Within DFT (LDA), the (001) surface of Sc2TaNbGe2 [P-4m2] (22.1 Å film) (remark: doubtful: it includes the strain energy of another functional's geometry) is found to have an E_surf of 1.20 J/m^2.
Within DFT-PBEsol, Al2Ni2PtRu [P4mm] (remark: without LO-TO splitting) is found to have a highest-frequency Γ mode without LO–TO splitting of 341 cm⁻¹.
A neutral selenium-on-silicon antisite defect (next to 2 Se and 2 Si) in a sheet of SeSi2 (24-atom host supercell) was studied in HSE12s (remark: doubtful), where its ionisation energy equals 5.31 eV.
Within DFT-r2SCAN, Fe substituting for Hg in Cu2HgSiS4 [Pmn21] (1 in 4) is found to have a net magnetic moment of the simulation cell (spin only) of 4 μ_B and a largest on-site spin moment of 3.344 μ_B.
CaCoH6Na [F-43m] was studied in TASK, where its calculated electronic band gap equals 2.73 eV.
Within mTASK, a nanosheet of Hf2S3Se3Zr [P31m] (2 layers thick) is found to have an effective mass of electrons of 0.45 m_e.
Within rMS-RPBEl, a gold-on-silver substitution in φ-AgIn2 [I4/mcm] (site fraction 1/8) is found to have a near-Fermi-level density of states (DOS, window half-width ≈ 0.4 eV) of 0.376 states/eV per atom.
A palladium-on-silver substitution (next to 12 Ag) in Ag3Cu2 [P4/mmm] (site fraction 1/24) was studied in r2SCAN+rVV10, where its near-Fermi-level density of states (DOS, window half-width ≈ 0.4 eV) equals 0.273 states/eV per atom.
A neutral zirconium monovacancy (site 1 of 2) in HfSe8TaZr2 [P2/m] (24-atom host supercell, chemical potentials taken from the elemental phases) was studied in PET-MAD-S 1.6 (machine-learned potential) (remark: doubtful: it includes the strain energy of another functional's geometry), where its energy of formation equals 7.63 eV.
Within vdW-DF3-opt2, the (001) CaIrP surface [P213] (d_slab = 12.3 Å) is found to have a work function of 4.09 eV.
A tin-on-bismuth substitution in AsAu2BiCs4 [Amm2] (site fraction 1/4) was studied in DFT-r2SCAN, where its substitutional energy equals 0.83 eV.
Within PET-OMat-S (machine-learned potential), Sr substituting for Ca (3-fold site) in Ca5Au2 [P-1] (1 in 20) is found to have a substitutional energy of 0.13 eV.
Within DFT-r2SCAN, the (100) surface of CaScSe2 [P4/nmm] (9.9 Å film) is found to have a mean nearest-neighbor separation of 2.739 Å, a slab thickness between the outermost nuclei of 8.369 Å and a minimum nearest-neighbour distance of 2.595 Å.
Within DFT-r2SCAN, a neutral nitrogen monovacancy (site 3 of 6) in AlN6Sc3Y2 [Pm] (24-atom host supercell, chemical potentials taken from the elemental phases) is found to have an energy of formation of 3.79 eV.
A (110)-oriented slab of As2GaIn (film thickness ~8 Å) was studied in MS0, where its calculated electronic band gap equals 1.24 eV.
Within TM, a gold-on-platinum substitution (next to 6 Te) in mitrofanovite Pt3Te4 (site fraction 1/12) (remark: doubtful: it includes the strain energy of another functional's geometry) is found to have a substitutional energy of 1.30 eV.